Simulation summary

SevenNet-l3i5 (machine-learned potential) gives hcp Al in P6₃/mmc, hexagonal (+5.4% shear deformation between [0001] and [112̄0]) an elastic strain energy of 1.970 meV/atom and a τ of 0.677 GPa. DFT (PBEsol) gives HfZrTa2NbC5 in Imm2 (-3% biaxial strain in the (001) plane) an average volume per atom of 11.0 A^3/atom. DFT (r2SCAN) gives Cr₃Fe in Cmcm, orthorhombic (-0.8% (001) biaxial strain) a lattice parameter along the a axis of 5.580 Å, a lattice parameter b of 7.962 Å, a c-axis lattice parameter of 4.025 Å, a density of 7.868 g/cm³, an average nearest-neighbour interatomic distance of 2.420 Å and a shortest Fe–neighbor distance in the first coordination shell of 2.418 Å. GAM predicts that C₃H₅N₉ in P1̄, triclinic (at a pressure of 1.5 GPa) (remark: doubtful) has a reciprocal of the direction-averaged inverse hole effective mass of 5.050 m0. DFT-LDA predicts that Sr₃NiN₃ in Cmcm, orthorhombic has a DOS near EF (about ±0.4 eV) of 0.749 states/eV per atom and a maximum site-projected spin moment of 0.292 Bohr magnetons. r²SCAN+rVV10 predicts that Fe₂Al₃ in I4/mmm, tetragonal (remark: doubtful) has a net magnetization of 0.02 μ_B/atom. PET-OMAD-S (machine-learned potential) predicts that ZnGa₂SnN₄ in Pm, monoclinic has a lowest zone-center optical phonon frequency (negative if imaginary) of 99.55 cm⁻¹. hybrid DFT (HSE06) predicts that VRuPdSi₃ in Pmm2, orthorhombic has a calculated VBM–CBM gap of 0.00 eV.